Computed values

Sn<sub>3</sub>Gd (P4/mmm, tetragonal), -1% uniaxial strain along [110]
functional: HSE06 hybrid DFT
density of states within about 0.4 eV of the Fermi level: 0.405 states/eV per atom
largest spin moment on one atom: 7.190 μB

Ge<sub>2</sub>SiC (R-3m, rhombohedral), at 1 GPa
functional: r²SCAN+rVV10
density of states within about 0.2 eV of the Fermi level: 0.191 states/eV per atom

CaBaAsBr (R-3m, rhombohedral)
functional: HSE06 hybrid DFT
mean electron effective mass: 0.62 electron masses

Y4Pd2ZnGa (#166)
functional: HSE06 hybrid DFT
density of states within about 0.2 eV of the Fermi level: 0.546 states/eV per atom